DFT results

Q: What does r2SCAN meta-GGA give for an In DB (neighbors: 2 As, 1 O) near the HfO2/InAs(001) interface (In-terminated InAs) (0.3 Å into the InAs from interface 1, the upper cation-terminated (001) face of InAs against HfO2, total charge 0, reaction: among the atoms of In• + HF, a step that breaks As-In and F-H and forms As-H) (remark: one path at one site in one model; not checked against measurements)?
A: The energy difference between final and initial states, E_f − Ei is -0.40 eV.

Task: estimate the r2SCAN+rVV10 on rev-vdW-DF2 geometries result for an ordered monolayer of the amine C12H27N (R-NH2 → RNH2*, R = dodecyl) on bare Ru(10-10) substrate (coverage 3.49 molecules nm⁻², 2 per surface cell) (remark: this kind of calculation missed its lab check; such changes were mostly too negative).
Answer: work-function modification Δϕ due to the coating -2.34 eV

Task: estimate the r2SCAN with HSE06 band edges result for Y substituting for Si in β-silicon nitride (space group P63/m, #176) (under the most favourable growth conditions for the dopant, Δμ_Y = -3.21 eV and Δμ_Si = -1.6 eV relative to the elemental phases) (remark: not converged with the cell's size; an unsure finite-size correction; not checked against measurements).
Answer: defect formation energy at the valence band maximum (q = -3) 17.62 eV

Task: estimate the HSE06//r2SCAN+rVV10 result for the removal of one surface atom as Ge(g) on H-capped Ge(111) (H:Ge = 1:1 in the top layer) carrying 2.4 adsorbed O per nm² (lateral cell area of 1.25 nm²) (remark: not checked against measurements; an upper bound).
Answer: lowest removal energy found among the sites, with any ligands supplied by the surface 5.44 eV